Formula	Symmetry	Case	Theory	Result
Be4AlC2HS	P6_3mc, No. 186	-	r²SCAN	magnetic moment 0.00 μB per atom
Hf2Ti2C3	C2/m	-	r²SCAN	magnetic moment 0.00 μB per atom
TlCaF5	C2/c, No. 15	-	r2SCAN+rVV10	magnetic moment 0.00 μB per atom
LiGaI4	P21/c	(012) surface	r2SCAN+rVV10	surface energy 0.14 J/m²
Fe6PdCuAl8	P4/mmm, No. 123	-	r²SCAN	volume 12.7 Å^3/atom
C2H4As4O4	P2_1/m, No. 11	-	HSE06+D3	magnetic moment 0.00 μB per atom
CaPtGa2O5	P2_1/m, No. 11	-	r²SCAN	mass per unit volume 6.93 g/cm^3; decomposition energy (negative if stable) 68 meV atom⁻¹; cohesive energy of the solid 5.04 eV atom⁻¹
LiCo2Rh	P3m1	-	r²SCAN	mass per unit volume 7.88 g/cm^3; decomposition energy (negative if stable) 47 meV atom⁻¹; cohesive energy of the solid 4.16 eV atom⁻¹; DOS at the Fermi level 0.69 per eV per atom
CeTiGe2	P4/mmm, No. 123	-	r²SCAN	maximum local moment m_max 1.01 Bohr magnetons; magnetization 0.00 T; modulus of the electron spin polarization P(E_F) 0.00 %; lowest energy among non-FM spin configurations, referenced to FM -6 meV per magnetic atom
FeO3	I222, No. 23	-	r2SCAN+U	enthalpy of formation -0.73 eV atom⁻¹
ScSbS3	R-3	-	r2SCAN+rVV10	enthalpy of formation -1.17 eV atom⁻¹
PbF3	Fm-3m, No. 225	-	r2SCAN+rVV10	enthalpy of formation -1.98 eV atom⁻¹
ScFe2Sn	I4/mmm, No. 139	-	r²SCAN	mass per unit volume 7.12 g/cm^3; cohesive energy of the solid 4.19 eV atom⁻¹; DOS at the Fermi level 0.90 per eV per atom
Mn4Ir2Zn2C	P4/mmm, No. 123	-	r2SCAN with spin-orbit coupling, self-consistent	MCA constant K from self-consistent r2SCAN calculations -6.16 MJ/m³; self-consistent r2SCAN magnetic anisotropy energy per magnetic atom -1.121 meV
NiN2O2F4	P-1, No. 2	start: HSE06	spin-polarised G0W0@HSE06 (with r2SCAN+U's spin-orbit coupling added)	HSE06+G0W0 band gap with spin-orbit coupling 3.94 eV; splitting between majority- and minority-spin CBMs (HSE06-based G0W0, SOC included) 0.00 eV; energy of the lowest unoccupied d state above the CBM (G0W0 on HSE06, with SOC) 4.18 eV
tetraphosphorus pentasulfide (P4S5)	P2_12_12_1, No. 19	-	r2SCAN+rVV10	magnetic moment 0.00 μB per atom